formula, symmetry, system, functional, DOS near EF (about ±0.4 eV) [states/eV per atom]
cubic Cr4 Hf1 Mo1, "F-43m, #216", "Na_Hf, site fraction 1/4", BEEF-vdW, 0.889